Task: estimate the r²SCAN result for the pair of an off-centre F in a vacant Ru site and a substitutional S on the Ru site in Ru [#194] (96-site supercell, 3.62 Å apart, on lattice sites 3.79 Å apart, sharing no host neighbours, F beside 3 Ru).
Answer: relaxation volume change ΔV_rel on pairing 0.5 Å3, maximum displacement d_max of the host atoms 0.08 Å, partial charge on fluorine from Bader analysis -0.68 e, shortest fluorine-ruthenium distance 2.16 Å, displacement of F from the ideal lattice site 0.69 Å and partial charge on sulfur from Bader analysis -0.55 e

Q: What does r²SCAN give for the Ta-O pair (Ta on Nb's site and interstitial O) in Nb [Im-3m] (108-site supercell, 3.69 Å apart, sharing 2 host neighbours, O beside 6 Nb)?
A: The relaxation volume change ΔV_rel on pairing is -0.1 Å3, the maximum displacement d_max of the host atoms is 0.40 Å, the partial charge on tantalum from Bader analysis is -0.12 e, the shortest tantalum-niobium distance is 2.85 Å, the displacement of Ta from the ideal lattice site is 0.04 Å and the partial charge on oxygen from Bader analysis is -1.38 e.

Task: estimate the r²SCAN result for the pair of an off-centre F in a vacant Mo site and a substitutional S on the Mo site in Mo [#229] (108-site supercell, 2.60 Å apart, on lattice sites 3.15 Å apart, sharing no host neighbours, F beside 4 Mo).
Answer: relaxation volume change ΔV_rel on pairing 3.3 Å3, maximum displacement d_max of the host atoms 0.10 Å, partial charge on fluorine from Bader analysis -0.80 e, shortest fluorine-molybdenum distance 2.29 Å, displacement of F from the ideal lattice site 1.32 Å and partial charge on sulfur from Bader analysis -1.01 e

Q: What does r²SCAN give for the Ir-C pair (Ir on Cu's site and interstitial C) in Cu [Fm-3m] (108-site supercell, 1.89 Å apart, sharing 4 host neighbours, C beside 5 Cu)?
A: The relaxation volume change ΔV_rel on pairing is 0.6 Å3, the maximum displacement d_max of the host atoms is 0.16 Å, the partial charge on iridium from Bader analysis is -0.38 e, the shortest iridium-copper distance is 2.53 Å, the displacement of Ir from the ideal lattice site is 0.10 Å and the partial charge on carbon from Bader analysis is -0.84 e.

Q: What does r²SCAN give for the Mn_Cu-O_i pair in Al2Cu [#140] (θ phase structure, 96-site supercell, 5.69 Å apart, sharing no host neighbours, O beside 4 Al)?
A: The relaxation volume change ΔV_rel on pairing is 0.2 Å3, the maximum displacement d_max of the host atoms is 0.23 Å, the partial charge on manganese from Bader analysis is -1.89 e, the shortest manganese-copper distance is 2.41 Å, the displacement of Mn from the ideal lattice site is 0.03 Å and the partial charge on oxygen from Bader analysis is -1.83 e.

Q: What does r²SCAN give for the Si-O pair (Si on Al's site and O off-centre on a vacant Ni site) in NiAl [Pm-3m] (CsCl type structure, 108-site supercell, 3.29 Å apart, on lattice sites 2.48 Å apart, sharing no host neighbours, O beside 4 Al and 1 Ni)?
A: The relaxation volume change ΔV_rel on pairing is -0.1 Å3, the maximum displacement d_max of the host atoms is 0.29 Å, the partial charge on silicon from Bader analysis is -0.01 e, the shortest silicon-nickel distance is 2.39 Å, the displacement of Si from the ideal lattice site is 0.01 Å and the partial charge on oxygen from Bader analysis is -1.71 e.